Simulation summary

## tetragonal Ba2Sr2HfNbTi2O12 (P-4m2, tetragonal)
r2SCAN meta-GGA results
remark: doubtful: the cell and its end members may not have kept one structure
mixing energy relative to BaSrHfTiO6 and BaSrNbTiO6 in the P4/nmm structure: 1.711 meV/atom